First-principles data

Calculations on AlGaP2 in Cm (uniaxial [010] strain of +1.2%) with GFN1-xTB (tight binding) yield a volume per atom of 22.1 Å3/atom. With DFT (PBEsol), we obtain for Pb3ZrNb2O9 in Pm (on the lattice of Pb3ZrTi2O9) an average nearest-neighbour interatomic distance of 2.105 Å and an average distance from the Nb site to the atoms in its nearest-neighbour shell of 2.002 Å.